Calculated properties

Q: What does RPBE on r²SCAN geometries give for K at an Ru site in a-Ru80P20 (averaged over sites) (remark: not checked against measurements; a learned potential made the glass; only 1 site gave a value; sites were chosen for an easy hop of the host's atom)?
A: The solute–vacancy binding energy for an adjacent Ru vacancy (positive = attraction) is 1.10 eV.

Q: What does r2SCAN meta-GGA give for Ta at an Ru site in a-Ru50Ta50 (averaged over sites) (remark: not checked against measurements; a learned potential made the glass; only 1 site gave a value; sites were chosen for an easy hop of the host's atom)?
A: The solute–vacancy binding energy for an adjacent Ru vacancy (positive = attraction) is -0.09 eV.